First-principles data

Rb₃Lu₂Sc₇Te₁₂ [#12] | r2SCAN+rVV10 | net magnetization 0.0 μB per atom
CaMo₂SiO₄(PO₄)₂ [#15], (1 0 1̄) slab | r2SCAN+rVV10 | surface energy per unit area 1.0 J/m2
alpha-Sr₂VO₄ | SCAN (remark: the magnetic order is undecided) | net magnetization 0.1 μB per atom
TaNb38O40 [P4] | r2SCAN | ρ 7.38 g/cm^3 | ΔE vs. competing phases 37 meV atom⁻¹ | cohesive energy per atom 6.84 eV/atom | density of states at the Fermi level 0.36 per eV per atom